Computed values

Compound & Space group & Case & Functional & Remark & Result \\
\hline
La$_2$RhIn$_4$Ge$_2$ & I4/mmm, #139 & - & DFT-PBEsol & - & bulk modulus B 77 GPa \\
Ge$_3$Sn$_3$Se$_4$Te$_2$ & C2/m, #12 & - & DFT-PBEsol & - & ΔH$_f$ -0.22 eV/atom \\
CoSn & Pm$\bar{3}$m, #221 & at the lattice parameters of CoAl & DFT-PBEsol & - & bulk modulus B 491 GPa \\
Hg$_3$SnSe$_2$Br$_6$ & C2/m, #12 & - & DFT (LDA) & doubtful: it includes the strain energy of another functional's geometry & ΔH$_f$ -0.69 eV/atom \\